Crystal	Space group	Theory	Result
tetragonal ScGa	I4_1/amd	DFT-r2SCAN	unscreened intraband plasma energy 3.03 eV; minimum principal-axis bare plasma energy ħω_p,min 2.23 eV; position of the lowest plasmon resonance 14.18 eV; plasmonic quality factor −ε_1/ε_2 at 633 nm 0.36; solar absorptance of an opaque sample 47 %; luminous transmittance of a 10 nm thick film 40 %
orthorhombic LaCu5P3	Cmcm	DFT-r2SCAN	unscreened intraband plasma energy 2.86 eV; minimum principal-axis bare plasma energy ħω_p,min 2.33 eV; position of the lowest plasmon resonance 16.13 eV; solar absorptance of an opaque sample 52 %; luminous transmittance of a 10 nm thick film 21 %; bandwidth of hyperbolic dispersion 0.00 eV
tetragonal YZnGa5	P4/mmm	DFT-r2SCAN	unscreened intraband plasma energy 6.53 eV; minimum principal-axis bare plasma energy ħω_p,min 6.28 eV; position of the lowest plasmon resonance 13.94 eV; plasmonic quality factor −ε_1/ε_2 at 633 nm 0.98; solar absorptance of an opaque sample 22 %; luminous transmittance of a 10 nm thick film 17 %
orthorhombic PdAg2Zn3	Cmmm	DFT-r2SCAN	unscreened intraband plasma energy 8.66 eV; minimum principal-axis bare plasma energy ħω_p,min 8.53 eV; plasmonic quality factor −ε_1/ε_2 at 633 nm 7.9; solar absorptance of an opaque sample 15 %; luminous transmittance of a 10 nm thick film 63 %; bandwidth of hyperbolic dispersion 0.00 eV
CaCuZn	Pnma	DFT-r2SCAN	unscreened intraband plasma energy 4.92 eV; minimum principal-axis bare plasma energy ħω_p,min 4.21 eV; position of the lowest plasmon resonance 11.57 eV; plasmonic quality factor −ε_1/ε_2 at 633 nm 0.69; solar absorptance of an opaque sample 29 %; luminous transmittance of a 10 nm thick film 29 %
monoclinic Sc6Si2BiSe3	C2/m	DFT-r2SCAN	unscreened intraband plasma energy 3.00 eV; minimum principal-axis bare plasma energy ħω_p,min 2.78 eV; position of the lowest plasmon resonance 17.01 eV; solar absorptance of an opaque sample 58 %; luminous transmittance of a 10 nm thick film 36 %; bandwidth of hyperbolic dispersion 0.00 eV
orthorhombic ScNb2C3	Pnma	DFT-r2SCAN	unscreened intraband plasma energy 4.11 eV; minimum principal-axis bare plasma energy ħω_p,min 3.54 eV; position of the lowest plasmon resonance 21.91 eV; solar absorptance of an opaque sample 50 %; luminous transmittance of a 10 nm thick film 31 %; bandwidth of hyperbolic dispersion 0.00 eV
tetragonal Y2AgIn8	P4/mmm	DFT-r2SCAN	unscreened intraband plasma energy 4.92 eV; minimum principal-axis bare plasma energy ħω_p,min 4.00 eV; position of the lowest plasmon resonance 11.83 eV; plasmonic quality factor −ε_1/ε_2 at 633 nm 0.71; solar absorptance of an opaque sample 28 %; luminous transmittance of a 10 nm thick film 18 %
hexagonal GeVS2	P6_3/mmc	DFT-r2SCAN	unscreened intraband plasma energy 3.95 eV; minimum principal-axis bare plasma energy ħω_p,min 2.10 eV; position of the lowest plasmon resonance 8.05 eV; solar absorptance of an opaque sample 47 %; luminous transmittance of a 10 nm thick film 25 %; bandwidth of hyperbolic dispersion 0.22 eV
orthorhombic Zr2TeSe2	Immm	r²SCAN+rVV10	unscreened intraband plasma energy 4.23 eV; minimum principal-axis bare plasma energy ħω_p,min 2.15 eV; position of the lowest plasmon resonance 1.61 eV; width of the transparent window on the high-energy side of the plasmon 0.00 eV; solar absorptance of an opaque sample 54 %; luminous transmittance of a 10 nm thick film 35 %
trigonal Am2O2Se	P-3m1	DFT-r2SCAN	unscreened intraband plasma energy 1.35 eV; minimum principal-axis bare plasma energy ħω_p,min 1.24 eV; position of the lowest plasmon resonance 13.85 eV; solar absorptance of an opaque sample 77 %; luminous transmittance of a 10 nm thick film 92 %; bandwidth of hyperbolic dispersion 0.00 eV
tetragonal Cu4Au3Ge	P4/mmm	DFT-r2SCAN	unscreened intraband plasma energy 7.13 eV; minimum principal-axis bare plasma energy ħω_p,min 6.93 eV; plasmonic quality factor −ε_1/ε_2 at 633 nm 1.4; solar absorptance of an opaque sample 23 %; luminous transmittance of a 10 nm thick film 34 %; bandwidth of hyperbolic dispersion 0.00 eV
LaAuSn	P63/mmc	DFT-r2SCAN	unscreened intraband plasma energy 1.64 eV; minimum principal-axis bare plasma energy ħω_p,min 0.94 eV; position of the lowest plasmon resonance 11.94 eV; solar absorptance of an opaque sample 48 %; luminous transmittance of a 10 nm thick film 31 %; bandwidth of hyperbolic dispersion 0.00 eV
monoclinic Ta2RhSi2	C2/m	DFT-r2SCAN	unscreened intraband plasma energy 2.69 eV; minimum principal-axis bare plasma energy ħω_p,min 2.52 eV; position of the lowest plasmon resonance 21.42 eV; solar absorptance of an opaque sample 45 %; luminous transmittance of a 10 nm thick film 21 %; bandwidth of hyperbolic dispersion 0.00 eV
tetragonal Ca3ZrPd4	P4/mmm	DFT-r2SCAN	unscreened intraband plasma energy 3.97 eV; minimum principal-axis bare plasma energy ħω_p,min 2.66 eV; position of the lowest plasmon resonance 10.57 eV; plasmonic quality factor −ε_1/ε_2 at 633 nm 0.92; solar absorptance of an opaque sample 35 %; luminous transmittance of a 10 nm thick film 44 %
hexagonal Y6IrSi2	P-62m	DFT-r2SCAN	unscreened intraband plasma energy 1.97 eV; minimum principal-axis bare plasma energy ħω_p,min 1.70 eV; position of the lowest plasmon resonance 13.65 eV; solar absorptance of an opaque sample 49 %; luminous transmittance of a 10 nm thick film 38 %; bandwidth of hyperbolic dispersion 0.00 eV